Calculated properties

Formula & Symmetry & System & Functional & Remark & Result & measured \\
\hline
tetragonal CsAuBr3 perovskite & - & geometry optimized at the r²SCAN+rVV10 level & G0W0 from r2SCAN & - & calculated direct gap E$_g$^dir 0.95 eV & band gap 1.6 eV \\
Ti$_5$Mn$_2$Ga & I4/mmm & - & DFT (r2SCAN) & - & mean Mn spin magnetic moment including the spin polarization it induces 0.68 μB & - \\
La$_2$RuIr$_3$Si$_4$ & P$\bar{4}$m2 & - & DFT (r2SCAN) & - & V$_{zz}$ at the Ru nucleus 1.47 ×10²¹ V/m² & - \\
MgHgO$_2$ & R$\bar{3}$m & - & DFT (r2SCAN) & - & V$_{zz}$ at the Hg nucleus -78.7 ×10²¹ V/m²; Hg quadrupolar asymmetry parameter η$_Q$ 0.00 & - \\
cubic Ge(100)/tetragonal Si$_3$Ge(110) [diamond structure (100)], coincidence cell 2 & - & - & r2SCAN+rVV10 with dielectric-dependent hybrid r2SCAN band edges & not checked against measurements & valence band offset E$_v$(film) − E$_v$(substrate) 0.53 eV; conduction band offset E$_c$(film) − E$_c$(substrate) 0.34 eV & - \\
foordite (tin niobate) & - & antimony replacing tin, optimal growth conditions for forming the defect & r2SCAN with HSE06 band edges & further charges may be stable & defect formation energy at mid-gap -0.18 eV & - \\
Ba$_6$RhP & R$\bar{3}$ & - & DFT (r2SCAN) & - & plasma energy ħω_p 1.00 eV; root-mean-square Fermi velocity 1.97 ×10⁵ m/s; λ × ρ$_0$ 105 ×10⁻¹⁶ Ω m²; minimum plasma energy ħω_p 0.98 eV; maximum Drude plasma frequency 1.01 eV; ρλ product along the best axis 101 ×10⁻¹⁶ Ω m² & - \\
Zn$_3$In$_2$S$_6$ & P3m1 & electrons & r2SCAN+SOC & The undoped crystal's own electrons and holes change the coefficient by 10 μV/K or more up to 10¹⁸ per cm³ at 600 K and up to 10¹⁹ at 900 K, and the second set's often at heavier doping and lower temperature too. Those values hang on the gap, and on giving electrons and holes the same relaxation time. r2SCAN usually makes a gap too narrow. HSE06 gives these bands a gap of 0.74 eV & peak relaxation-time-normalized power factor at 300 K 4.3 ×10¹⁰ W/(m K² s); peak relaxation-time-normalized power factor at 600 K 12 ×10¹⁰ W/(m K² s); peak relaxation-time-normalized power factor at 900 K 20 ×10¹⁰ W/(m K² s) & - \\
TeSe$_2$ & P2$_1$ & absolute temperature 300 K & r2SCAN+rVV10 & - & phonon frequency at 50% of cumulative κ$_{lat}$ (grain size 100 nm) 38 cm⁻¹; phonon frequency at 90% of cumulative κ$_{lat}$ (grain size 100 nm) 85 cm⁻¹ & - \\
LiAuAl & P6$_3$/mmc & 197Au Mössbauer spectrum & DFT (r2SCAN) & - & Au Mössbauer ΔE$_Q$ 1.71 mm/s; V$_{zz}$ at the Au nucleus 16.1 ×10²¹ V/m²; Au quadrupolar asymmetry parameter η$_Q$ 0.00 & - \\
C19H16CrO3Si & P-1 & - & r2SCAN+rVV10 & - & mean net atomic charge of H from Bader analysis 0.04 e; mean net atomic charge of C from Bader analysis -0.06 e & - \\
Ba4Ti3O10 & Fmm2 & interstitial H, in the growth that favours it most & r2SCAN with HSE06 band edges & - & defect formation energy at mid-gap 0.28 eV & - \\
monoclinic ZrO2 & P21/c & Hf on Zr's site, in the growth that favours it most & r2SCAN with HSE06 band edges & further charges may be stable & formation energy at the VBM for charge state 0 0.01 eV & - \\
Sr5Ti2N6 & C2/c & interstitial Ti, in the growth that favours it most & r2SCAN with HSE06 band edges & further charges may be stable & defect formation energy at mid-gap 1.94 eV & - \\
CaIrSn & P4/nmm & - & DFT (r2SCAN) & - & V$_{zz}$ at the Ir nucleus 1.04 ×10²¹ V/m²; Ir quadrupolar asymmetry parameter η$_Q$ 0.00 & - \\
Na$_2$CrPuS$_4$ & P2/m & - & DFT (r2SCAN) & - & mean net atomic charge of Na from Bader analysis 0.86 e; mean net atomic charge of Cr from Bader analysis 1.41 e; mean net atomic charge of Pu from Bader analysis 1.80 e; mean net atomic charge of S from Bader analysis -1.23 e & - \\
lithium guanidinate & P2$_1$/c & absolute temperature 300 K & r2SCAN+rVV10 & - & median mean free path of heat-carrying phonons 18 nm; median group velocity of heat-carrying phonons 2.9 km/s & - \\
FeVSe$_3$ & P2$_1$ & - & r2SCAN+rVV10 & - & mean net atomic charge of Fe from Bader analysis 0.94 e; mean net atomic charge of V from Bader analysis 1.39 e; mean net atomic charge of Se from Bader analysis -0.78 e & - \\
YAg2F6 & C2/m & - & r2SCAN shifted to the HSE06 gap & - & direct-transition absorption coefficient α(589 nm) 2.7 per μm & - \\
In$_3$GaO$_6$ & R$\bar{3}$ & indium self-interstitial, optimal growth conditions for forming the defect & r2SCAN with HSE06 band edges & further charges may be stable & defect formation energy at mid-gap -0.51 eV & - \\
VFe4AlSi2 & R-3m & holes & HSE06+SOC & - & Seebeck coefficient (1e+18 cm⁻³ doping, 600 K) 682 μV K⁻¹; Seebeck coefficient (1e+19 cm⁻³ doping, 600 K) 485 μV K⁻¹; Seebeck coefficient (1e+20 cm⁻³ doping, 600 K) 292 μV K⁻¹; Seebeck coefficient (1e+21 cm⁻³ doping, 600 K) 126 μV K⁻¹ & - \\
MgCd$_4$S$_5$ & R3m & - & r2SCAN+SOC & - & undoped a-axis Seebeck coefficient at 900 K -682 μV K⁻¹; Seebeck coefficient S$_c$ of the undoped material at 900 K -972 μV K⁻¹ & - \\
Nb$_2$CrFe & Fm$\bar{3}$m & - & DFT (r2SCAN) & - & mean spins by Hirshfeld partitioning (Cr) 0.32 μB; mean spins by Hirshfeld partitioning (Fe) 1.32 μB & - \\
La$_5$Ni$_2$Au$_2$ & Cmce & - & DFT (r2SCAN) & - & unsigned quadrupole coupling constant (QCC) of Au 181 MHz; max. NQR freq. (Au) 99.6 MHz & - \\
Ba$_4$RhPd & C2/c & - & r2SCAN+rVV10 & - & ρλ along the worst axis 58.8 ×10⁻¹⁶ Ω m² & - \\
FeNi2Ir & Pmmn & - & DFT (r2SCAN) & - & Fe quadrupolar asymmetry parameter η$_Q$ 0.49 & - \\
AgScS$_2$ & P$\bar{3}$m1 & zirconium replacing scandium & DD-RSH-CAM & further charges may be stable & (0/+1) donor level above the valence band 1.98 eV; (0/+1) donor level below the conduction band 0.23 eV; (-1/0) acceptor level above the valence band 2.20 eV; (-1/0) acceptor level below the conduction band 0.01 eV & - \\
GaVO$_3$ & P2$_1$/m & - & r2SCAN+SOC & - & m$_{orb}$(V) for M ∥ [1 0 0.02] -0.035 μB; m$_{orb}$(V) for M ∥ [−0.14 1 −0.61] -0.024 μB & - \\
MnRhSbO$_6$ & C2/c & - & r2SCAN+U & - & d(log moment)/d(log volume) 1.31; bulk modulus of elasticity 128 GPa & - \\
strontium peroxide & C2/c & chlorine replacing oxygen, atomic chemical potentials pinned by the products of host decomposition & r2SCAN with HSE06 band edges & - & formation energy at the VBM for charge state +1 0.44 eV & - \\
rhombohedral GeSb$_2$Te$_4$(0001)/cubic Si(111) interface & - & - & r2SCAN+rVV10 & - & work of separation per unit area 0.79 J m⁻²; interface dipole (ID) 0.16 eV & - \\
YScPtAu & P4mm & - & DFT (r2SCAN) & - & V$_{zz}$ at the Pt nucleus -5.43 ×10²¹ V/m²; Pt quadrupolar asymmetry parameter η$_Q$ 0.00; V$_{zz}$ at the Au nucleus -4.74 ×10²¹ V/m²; Au quadrupolar asymmetry parameter η$_Q$ 0.00; unsigned quadrupole coupling constant (QCC) of Au 62.7 MHz; max. NQR freq. (Au) 31.3 MHz & - \\